Calculated properties

LiCl (lithium chloride) (P6₃/mmc, hexagonal), (101̄0) surface, 12.3 Å thick | SCAN | computed electronic band gap 6.48 eV; vs expt.: bulk LiCl (NaCl structure, Fm-3m): band gap = 9.4 eV
InGaAl3Sb5 (R3m) | r2SCAN | V/N 30.4 Å³/atom
As1 Ga1 In4 P4 (Imm2, orthorhombic) | r²SCAN+D3(BJ) | computed electronic band gap 0.96 eV
copper chromium sulfide (Cu₂CrS₄) (I4̄2m, tetragonal) | optB88-vdW (remark: doubtful: the gap is so narrow that the bands may be inverted) | harmonic mean of the directional hole effective masses 0.754 m₀
Nb3TiC2Sn2 (P3m1), neutral Ti-on-Nb antisite (site 3 of 3), 32-atom cell, from the pure elements | PET-MAD-S 1.6 (machine-learned potential) | defect formation energy -0.62 eV
tantalum niobium iron boride (TaNbFe₂B₂) (Amm2, orthorhombic), Cu substitutional on Fe (next to 1 B, 4 Fe, 1 Nb and 4 Ta), substitution level 1/10 | HSE06 | substitutional energy 0.51 eV
intermetallic SrMgZn₂ (R3̄m, rhombohedral), (112̄0) surface, 6.9 Å thick | PBEsol | surface energy σ 0.76 J/m²
ZnSnO3 (R32), neutral Sn interstitial, 40-atom cell, from the pure elements | SevenNet-l3i5 (machine-learned potential) | defect formation energy 4.65 eV
Zn3PbSe4 (Pm-3m) | r2SCAN | θD from the mean sound velocity 264.1 K
A15 V₃Al, Re substitutional on Al, substitution level 1/8 | r²SCAN+D3(BJ)-ATM | density of states N(E) averaged over approximately EF ± 0.4 eV 1.259 states/eV per atom
GaAlNSb (Cc), neutral Sb vacancy, 40-atom cell | r2SCAN | computed widest band gap in the vicinity of the Fermi level 0.273 eV | computed highest occupied to lowest unoccupied eigenvalue gap 0.273 eV
intermetallic La₈Ir₃RhAu₃ (R3̄m, rhombohedral), neutral missing Ir atom, 30-atom host supercell | r2SCAN | density of states N(E) averaged over approximately EF ± 0.4 eV 0.685 states/eV per atom
As1 F1 O1 (Pna2₁, orthorhombic) | r²SCAN+D3(BJ) | computed widest band gap in the vicinity of the Fermi level 4.554 eV | computed highest occupied to lowest unoccupied eigenvalue gap 4.554 eV
intermetallic Pd₂Cu₅ (C2/m, monoclinic) | PBEsol | computed electronic band gap 0.00 eV
Y₂O₃ (yttrium oxide), (001)-oriented film, ≈13 Å thick, Y → Gd substitution at the outermost Y sites | PBEsol+SOC | maximum spin magnetic moment on a single atom 6.714 Bohr magnetons | maximum absolute site-resolved orbital moment m_orb 0.026 Bohr magnetons
scandium indium telluride (ScIn₂Te₄) (Imma, orthorhombic) | BEEF-vdW (remark: doubtful: it includes the strain energy of another functional's geometry) | heat of formation -0.56 eV/atom
francium potassium iodide (Fr₂KI₃) (P3̄m1, trigonal) | HSE06 | V/N 56.7 Å³/atom
intermetallic Ag₅Al (Cmmm, orthorhombic) | r2SCAN | density of states N(E) averaged over approximately EF ± 0.2 eV 0.283 states/eV per atom
intermetallic Ti₂Ga₅ (P4/mbm, tetragonal), (100) surface, 4.5 Å thick | PBEsol | computed electronic band gap 0.00 eV
bismuth tin arsenide (Bi₂Sn₃As₆) (Cm, monoclinic), Al substitutional on Sn (site 1 of 3), substitution level 1/9 | HSE06 | density of states N(E) averaged over approximately EF ± 0.4 eV 0.194 states/eV per atom
β-TaNO (P21/c), Pt substituting for Ta, 1 in 8 | N12 | cell spin magnetic moment 1 Bohr magnetons | maximum spin magnetic moment on a single atom 0.457 Bohr magnetons
titanium indium antimonide (Ti₆InSb₂) (P6̄2m, hexagonal), (101̄0) surface, 18.8 Å thick | r²SCAN-L | workfunction 3.89 eV
CaSn2S3 (I4/mmm) | HSE06 | heat of formation -1.00 eV/atom
In2 S2 Se3 (Cm, monoclinic) | r²SCAN+D4 (remark: doubtful: it includes the strain energy of another functional's geometry) | In₂Se₅–In₂S₅ mixing energy (C2/m endmembers as reference) 28.30 meV atom⁻¹